Calculated properties

- monoclinic hafnium(IV) oxide, W–vacancy complex (W_{Hf}–Vac_{O}), +2 charge state, total spin 1, O site with 3 bonds to Hf averaging 2.08 Å, approximate point group C1: r2SCAN on HSE06 geometries net spin on all the Hf atoms 0.16 electrons, net spin on all the O atoms 0.52 electrons, net spin on all the W atoms 1.33 electrons